{"formula": "initially bare CoSi2(111), ending in a Si-Co-Si trilayer, after adsorbing 8.2 N per nm²", "case": "1.10 nm² cell", "xc": "r²SCAN+rVV10", "remark": "a rebuilt layer, which a real surface needn't reach", "avg. Bader partial charge prior to modification, surface Si binding 2 added N [e]": 0.50, "mean net atomic charge (Bader) after modification, surface Si with 2 added N neighbors [e]": 1.72, "mean Si–Co back-bond length before modification, for back bonds that stay intact, surface Si bonded to 2 of the added N [Å]": 2.283, "average backbond length to Co after the modification for surface Si bound to 2 of the added N (intact backbonds only) [Å]": 2.322}
{"formula": "sublimation 1/2 Fe2(C4H14NSi2)4(s) → FeC8H28N2Si4(g) (C4H14NSi2 has SMILES C[SiH](C)[N-][SiH](C)C)", "case": "molecular solid crystallizing in P-1, primitive cell containing 1 formula unit", "xc": "rev-vdW-DF2", "remark": "this method missed its lab check on differences between like compounds; probably too high, as the crystal has no thermal expansion or disorder; the crystal's bond lengths may be wrong, to judge by measurements", "entropy change on sublimation at 298 K and 1 bar [J/(mol K)]": 314}
{"formula": "iridium", "sg": "#225", "case": "step edge parallel to [1-12] between (110) terraces, obtained from the unreconstructed stepped (13 11 -1) surface with single-layer steps and 13.3 Å terraces", "xc": "RPBE on rescaled PBEsol geometries", "remark": "the same calculation in r2SCAN+rVV10 missed its lab check; not converged with the slab's thickness or the k-mesh", "step energy per repeat unit along the edge [meV]": 176, "E_step per unit length [meV/Å]": 36.9}
{"formula": "aminated monoclinic HfO2(001), with 3.8 bridging NH2 and 3.8 bridging OH per nm², then modified (added HF: 5.7 per nm²)", "case": "recoil ejection of NH3 from the surface, NH3 kicked as a whole along the outward surface normal, no covalent bonds to the surface, N 0.73 Å below the highest atom, 1.06 nm² cell, 0 K", "xc": "RPBE on r²SCAN geometries", "remark": "not checked against measurements", "neutral NH3 removal energy at frozen geometry [eV]": 0.42}
{"formula": "reaction ZrCpCl3* + SiH3* → ZrCpCl2* + SiH3Cl* on Si-terminated ZrSi2(021) (axes c < a < b)", "xc": "harmonic transition-state theory on rev-vdW-DF2", "remark": "this method missed its lab check on barriers", "log10 of the forward rate constant in site⁻¹ s⁻¹ at 200 °C and unit coverages": 1.0, "log10 of the forward rate constant in site⁻¹ s⁻¹ at 300 °C and unit coverages": 3.0, "log10 of the forward rate constant in site⁻¹ s⁻¹ at 400 °C and unit coverages": 4.3, "common logarithm of the rate constant of the back reaction in s⁻¹ per site, at 300 °C and unit coverages": 7.3}
{"formula": "Cl at the (20-21)[1-210] symmetric tilt grain boundary in hcp Ru", "case": "substituting for Ru, 4.18 solute atoms per nm²", "xc": "LAK + Landauer transport", "remark": "the same calculation in r2SCAN missed its lab check on pure metals' clean boundaries; the solute changed the boundary's structure; may not be converged", "increase in resistance-area product over the clean boundary [fΩ m²]": 0.243, "resistance–area product (RA) [fΩ m²]": 0.709, "mean reflection coefficient for electrons [%]": 51.6, "Landauer G/A [×10¹⁵ S/m²]": 0.7275}
{"formula": "zincblende Si0.5Ge0.5", "sg": "#216", "case": "Au substituting for Si, chemically ordered alloy, total spin moment of 0 μ_B in the -1 charge state and 1 μ_B in the -2 charge state", "xc": "r2SCAN", "remark": "the spin is unsure; the same atoms are lower as another defect; one charge would lose its carrier to a band; such values missed their lab check", "emission bandwidth at 0 K for hole capture by a center of charge -2 [eV]": 0.07}
{"formula": "amorphous ternary oxide containing indium and zinc in a mole ratio of 1 to 3", "case": "metal with a share of the trapped electrons at interstitial H (charge -1; with two electrons trapped on metals)", "xc": "HSE06 on r²SCAN geometries", "remark": "such values missed their lab check; a learned potential made the glass; most sites may ionize in a larger cell; some sites include a lasting rearrangement of the glass; most sites are probably less stable than at charge +1", "absolute ⁶⁷Zn C_Q (mean of 20 sites where that metal is Zn) [MHz]": 23.3, "unsigned ⁶⁷Zn QCC (C_Q), min. over 20 Zn sites [MHz]": 11.3, "highest absolute value of C_Q(⁶⁷Zn) across 20 Zn-occupied sites [MHz]": 44.5, "1σ width of the distribution of zinc-67 quadrupolar coupling (C_Q) magnitudes over 20 Zn sites [MHz]": 8.7}
{"formula": "monoclinic zirconium oxide", "sg": "#14", "case": "Ge substituting for Zr neighboring Al substituting for Zr, charge-state-specific ground-state geometry", "xc": "HSE06", "remark": "not checked against measurements", "E_f(strained) − E_f(unstrained) for q = -1 at EF = E_VBM, hydrostatic ΔV/V0 = -1.5% [meV]": -99, "E_f(strained) − E_f(unstrained) for q = -1 at EF = E_VBM, hydrostatic ΔV/V0 = +1.5% [meV]": 114, "formation energy at -2% (001) biaxial strain relative to the unstrained crystal, charge state -1, Fermi level at the valence band maximum [meV]": -633, "formation energy at +2% (001) biaxial strain relative to the unstrained crystal, charge state -1, Fermi level at the valence band maximum [meV]": 410, "formation energy relative to the unstrained crystal at -1% strain under [100] uniaxial stress, charge -1, Fermi energy at the valence band edge [meV]": -22, "formation energy relative to the unstrained crystal at +1% strain under [100] uniaxial stress, charge -1, Fermi energy at the valence band edge [meV]": 29}
{"formula": "wurtzite ZnO(0001) slab between two IrAl(110) contacts held at equal potential", "case": "8 cation planes thick, CsCl-type IrAl strained to fit the film, abrupt single-domain model, at the interface that the polarization points away from", "xc": "r²SCAN+rVV10", "remark": "not checked against measurements; the electrode is strained by up to 6.5%; an electrode reconstructed", "surface density of contacts between the film's O and the electrode's Al [per nm²]": 11.1, "shortest distance from a film oxygen atom to an electrode aluminum atom [Å]": 1.87, "average O–Al contact length (O in the film, Al in the electrode) [Å]": 1.91, "surface density of contacts between the film's Zn and the electrode's Al [per nm²]": 2.2, "shortest distance from a film zinc atom to an electrode aluminum atom [Å]": 2.70, "average Zn–Al contact length (Zn in the film, Al in the electrode) [Å]": 2.70}
{"formula": "loss of one H atom from adsorbed SiHF3 to the Pt(111) surface, leaving SiF3* and H*", "xc": "RPBE//rev-vdW-DF2", "remark": "the path may rise further; it probably has a faster way to split; only an estimate, as no saddle converged", "saddle-point energy with respect to the gaseous reactant [eV]": 0.75}
{"formula": "amorphous In-Ga-Zn oxide (In:Ga:Zn = 10:1:1)", "case": "O atom (neighbours In at 2.04 Å (which has 5 O), In at 2.11 Å (5 O), In at 2.14 Å (5 O); 2.62 Å from the defect) at an O vacancy (charge +2; the missing O was bonded to 4 In; nearest metals In at 2.1 Å, In at 2.4 Å, In at 2.4 Å, In at 2.7 Å and In at 3.6 Å), 1 eV broadening, energy scale calibrated to ZnO's measured peak", "xc": "r²SCAN with half a core hole", "remark": "not checked against measurements; a learned potential made the glass", "O K-edge XAS peak cross-section (1st of 4 peaks) [Mb]": 0.91, "X-ray absorption cross-section σ at the 2nd of 4 O K-edge peaks [Mb]": 0.94, "σ_peak (O K-edge XAS, peak 3 of 4) [Mb]": 0.69, "photoabsorption cross-section σ at O K-edge peak 4 of 4 [Mb]": 0.58}